Within rev-vdW-DF2//r2SCAN+rVV10, SiMe4 adsorbed on 4H-SiC(0001), with one OH on each top Si atom (molecular adsorbate, areal density 1.02 nm⁻²) (remark: not checked against measurements; an idealized termination) is found to have an Ead (negative values indicate attraction to the surface) of -0.31 eV.
dimethylaluminium chloride on Si(111) terminated by one F per top-layer Si atom (molecular adsorbate, areal density 0.87 nm⁻²) was studied in RPA@PBEsol//r2SCAN+rVV10 (remark: not checked against measurements; an idealized termination; counts from the monomer, though the vapour can be largely dimers; at best metastable, as a reacted form is lower in r2SCAN+rVV10), where its Ead (negative values indicate attraction to the surface) equals -0.28 eV.
Within r2SCAN+rVV10, PH3 on O-terminated TiN(111), with a full O layer occupying the next N layer's sites (molecular adsorbate, areal density 1.08 nm⁻²) (remark: not checked against measurements; an idealized termination) is found to have an Ead (negative values indicate attraction to the surface) of -0.19 eV.
Within rev-vdW-DF2, NH3(ads) on Rh(111) precovered with cyclopentadienyl (Cp) groups at 1.3 per nm² (slab area 1.57 × 10⁻¹⁴ cm² per cell) (remark: this method missed its lab check on clean surfaces) is found to have an adsorption energy, with more negative values meaning stronger binding of -0.97 eV.
BuPO3H2 adsorbed on amorphous HfO2 with 6.7 OH per nm² (molecular adsorbate, areal density 0.42 nm⁻²) was studied in ωB97M-V//r2SCAN+rVV10 (remark: not checked against measurements; one small patch, and a learned potential made the glass; at best metastable, as a reacted form is lower in r2SCAN+rVV10), where its Ead (negative values indicate attraction to the surface) equals -2.03 eV.
Within ωB97M-V//r2SCAN+rVV10, Hf(OEt)4 adsorbed on amorphous SiO2 with 2.1 OSiMe3 and 2.1 OH per nm² (molecular adsorbate, areal density 0.69 nm⁻²) (remark: not checked against measurements; one small patch, and a learned potential made the glass; counts from the monomer, though the vapour can be largely dimers; the surface is metastable, as it has a lower form) is found to have an Ead (negative values indicate attraction to the surface) of -1.51 eV.
CH4/β-Si3N4(0001) with 6.0 F nm⁻² and 6.0 NH nm⁻² (molecular adsorbate, areal density 0.67 nm⁻²) was studied in RPBE-D3//r2SCAN+rVV10 (remark: not checked against measurements), where its Ead (negative values indicate attraction to the surface) equals -0.18 eV.
Within rev-vdW-DF2//r2SCAN+rVV10, AlCl3 adsorbed on GaN(0001), with H on three in four of the top Ga atoms (molecular adsorbate, areal density 0.95 nm⁻²) (remark: not checked against measurements; partly dissociated, with a bond stretched by over 18%; the slab has an unscreened polarization field; counts from the monomer, though the vapour can be largely dimers; a bond of the surface opens) is found to have an Ead (negative values indicate attraction to the surface) of -2.00 eV.
Within rev-vdW-DF2, adsorbed NO on W(110) (remark: this method missed its lab check; some starts fell apart, so it may be short-lived) is found to have an adsorption energy, with more negative values meaning stronger binding of -3.78 eV and a formation energy E_f with respect to gaseous NH3, H2O and H2 of 0.43 eV.
adsorbed Cl2 on a bare α-Al2O3 (0001) surface (molecular adsorbate, areal density 0.73 nm⁻²) was studied in ωB97M-V//r2SCAN+rVV10 (remark: not checked against measurements; at best metastable, as a reacted form is lower in r2SCAN+rVV10), where its Ead (negative values indicate attraction to the surface) equals -0.37 eV.
ZrCp(NMe2)3 adsorbed on bare Mo(110) (molecular adsorbate, areal density 0.89 nm⁻²) was studied in r2SCAN+rVV10 (remark: this method missed its lab check), where its Ead (negative values indicate attraction to the surface) equals -3.61 eV.
SiH3N(C(CH3)(NCH(CH3)2))(CH(CH3)2)(ads) on Si-term. CoSi2(111) was studied in r2SCAN+rVV10//rev-vdW-DF2 (remark: the same calculation in rev-vdW-DF2 missed its lab check), where its adsorption energy, with more negative values meaning stronger binding equals -1.12 eV and its energy of formation from CH4(g), NH3(g), SiH4(g) and H2(g) equals 6.28 eV.